Calculated properties

ordered Sr₀.₅Ca₀.₅InAlTe₂.₅Se₁.₅ [P1] | M06-SX (remark: doubtful: it includes the strain energy of another functional's geometry) | SrCaIn₂Al₂Te₈–SrCaIn₂Al₂Se₈ mixing energy (P422 endmembers as reference): 19.17 meV per atom
ordered Sr₀.₅Ca₀.₅InAlTe₀.₅Se₃.₅ [P1] | r²SCAN | SrCaIn₂Al₂Te₈–SrCaIn₂Al₂Se₈ mixing energy (P422 endmembers as reference): 7.932 meV per atom